DFT results

- MoPt3 [Pm-3m], -0.75% biaxial strain in the (001) plane: HSE06 calculated band gap 0.00 eV
- SrAg2Te2 [C2/c]: r2SCAN+SOC (remark: doubtful: it includes the strain energy of another functional's geometry) formation energy -0.79 eV/atom
- Pt2NiSn [P4/mmm]: r²SCAN (remark: doubtful: the average over energy may be far from the value at the Fermi level itself, and can even change the other way) density of states within about 0.4 eV of the Fermi level 0.488 states/eV per atom
- InAlPBi [P3m1]: PBEsol+D3 elastic constant C44 18.25 GPa, Poisson's ratio (Hill average) 0.309, longitudinal speed of sound in a polycrystal 3.922 km/s, transverse speed of sound in a polycrystal 2.063 km/s, elastic Debye temperature 225.2 K
- Ni2MnGa [I4/mmm]: TPSS volume 11.8 Å³/atom
- Pd5Co2Sn [I4/mmm]: MACE-MPA-0 (machine-learned potential) volume 15.0 Å³/atom
- CuBC4N4 [P-43m], +1% biaxial strain in the (110) plane: PBEsol calculated smallest direct gap 3.399 eV
- Hf2FeSi [I-4m2]: r²SCAN (remark: doubtful: the cells may be in different spin or electronic states, so their differences needn't come from the stated change) density 11.07 g/cm³
- Sn3Mg2Se2Te3 [Immm]: r²SCAN volume 28.1 Å³/atom
- C8H18N2Te4 [C2/m], pressure: 0.5 GPa: TASK hole mass (harmonic mean over directions) 2.272 m_e
- Co5O8 [F-43m]: optB88-vdW density of states within about 0.4 eV of the Fermi level 0.918 states/eV per atom, spin polarisation near the Fermi level -34.05 %, largest spin moment on one atom 2.550 μB
- Pb2Ga2O5 [Immm]: r²SCAN volume 21.5 Å³/atom
- PuS [Pm-3m]: r²SCAN density of states within about 0.2 eV of the Fermi level 0.719 states/eV per atom, mean Fermi velocity 2.335 10⁵ m/s, spin polarisation near the Fermi level 93.13 %, shear modulus (Hill average) 45.60 GPa, Young's modulus (Hill average) 117.1 GPa, elastic constant C11 151.2 GPa
- FeSi [Pm-3m], +1% biaxial strain in the (111) plane: r²SCAN volume 10.2 Å³/atom
- TaRuFeTl [F-43m]: MACE-MPA-0 (machine-learned potential) volume 15.8 Å³/atom
- Ag2Pd3Sn [C2/m]: r²SCAN density 10.96 g/cm³, mean distance to the nearest neighbour 2.762 Å, lattice constant a 8.495 Å, lattice constant b 4.226 Å, lattice constant c 5.627 Å, β of the conventional cell 101.3 °
- GeSc4Se7 [P-3m1], ε_[11-20] = +1.5%, uniaxial: r2SCAN+rVV10 volume 24.1 Å³/atom
- FeAl2B2 [P4/mbm]: PBEsol (remark: without LO-TO splitting) highest zone-center phonon frequency 837 cm-1
- Rb2UBr6 [Fm-3m]: r²SCAN formation energy -1.97 eV/atom
- BSb [P4_2/mnm], shear strain of +2.4% between the [110] and [001] directions: PET-OMAD-S (machine-learned potential) energy relative to the unstrained cell 1.899 meV/atom, shear stress 1.359 GPa
- BaCaZnSe3 [P2_1/m]: r²SCAN volume 27.7 Å³/atom
- AgCu4Sn [F-43m]: HSE06 density of states within about 0.2 eV of the Fermi level 0.313 states/eV per atom
- Ti2Au2AlTl [P-4m2]: HSEsol+SOC elastic Debye temperature 285.6 K
- AuAl [P2_1/m]: PBEsol volume 16.8 Å³/atom
- HfZr3Pb2As2 [P-6m2]: LDA (remark: doubtful: it includes the strain energy of another functional's geometry) energy relative to the P3m1 order -0.007 meV/atom
- BaSnV2O8 [P-3m1]: PBEsol elastic constant C33 97.66 GPa, elastic constant C44 21.39 GPa, Poisson's ratio (Hill average) 0.339, longitudinal speed of sound in a polycrystal 5.062 km/s, transverse speed of sound in a polycrystal 2.498 km/s, elastic Debye temperature 329.7 K
- Ga5N3As2 [R3m]: r²SCAN volume 15.5 Å³/atom
- NaLi3Ta4O12 [Im-3]: PBEsol (remark: without LO-TO splitting) highest zone-center phonon frequency 885 cm-1
- MgLiCuSnSTe3 [P1]: LMBJ (remark: doubtful) hole mass (harmonic mean over directions) 0.634 m_e
- rammelsbergite (NiAs2), biaxial ε_∥ = +2.25%, (001) plane: r²SCAN density of states within about 0.2 eV of the Fermi level 0.391 states/eV per atom, energy relative to the unstrained cell 9.635 meV/atom, mean in-plane stress, positive in tension 4.337 GPa
- Nb5MoSn2 [P-4m2]: r²SCAN lattice constant a 5.256 Å, lattice constant c 5.279 Å, density 9.086 g/cm³, mean distance to the nearest neighbour 2.698 Å, shortest distance from Nb to its first shell of neighbours 2.609 Å, longest distance from Nb to its first shell of neighbours 3.251 Å
- V8CrRe [C2/m]: r²SCAN volume 13.1 Å³/atom